Calculations on In2O3 (Pbcn, no. 60) (+1% isotropic strain within the (001) plane) with PBE yield an electron effective mass m* of 0.12 m0. Experiment gives unstrained In2O3 (Ia-3) an electron mass of 0.3 m_e (crystalline). Calculations on LaLuO6Y2 (P3m1, no. 156) with WC (remark: doubtful) yield an electron effective mass m* of 1.62 m0. With PBE, we obtain for HfO8Si2Sn (Immm, no. 71) an electron effective mass m* of 0.33 m0. With r²SCAN, we obtain for MoSeTe (P-6m2, no. 187) an electron effective mass m* of 0.69 m0. Calculations on WMo3S8 (P-6m2) (+1.5% uniaxial strain along [11-20]) with GFN1-xTB (tight binding) (remark: doubtful: it relaxed to a cell whose proportions differ from the given one's by over 8%) yield an electron effective mass m* of 0.87 m0. With LDA, we obtain for InAsO4 (P3121) (+2.4% biaxial strain in the (0001) plane, other dimensions held) an electron effective mass m* of 0.40 m0. With r²SCAN+D3(BJ), we obtain for SiBr4 (P21/c) (-0.75% uniaxial strain along [001]) an electron effective mass m* of 0.73 m0. Calculations on O2Si (Pna2_1, no. 33) (-3% isotropic strain within the (001) plane) with SCAN yield an electron effective mass m* of 0.52 m0. In experiments on O2Si (amorphous), the electron mass is 0.5 m_e (film, tunnelling effective mass, thermally grown thin oxide, Fowler-Nordheim tunnelling).